Simulation summary

HSE06 on r2SCAN geometries run on InGaZnO₄ with an amorphous structure, In atom (neighbours O at 2.03, 2.04, 2.05 and 2.09 Å; nearest metal Ga at 3.24 Å; 5.73 Å from the defect) at an O vacancy (charge +1; the missing O was bonded to 2 In, 1 Ga and 1 Zn; nearest metals In at 2.0 Å, Zn at 2.2 Å, Ga at 2.3 Å, In at 2.8 Å and Zn at 3.2 Å) (remark: a learned potential made the glass; it may ionize in a larger cell; this form is never the stable one in HSE06) finished: s contribution to the local spin moment in the PAW sphere = 0.002 electrons, atomic p spin population (PAW sphere) = 0.000 electrons, d spin density integrated over the atom's PAW sphere = 0.000 electrons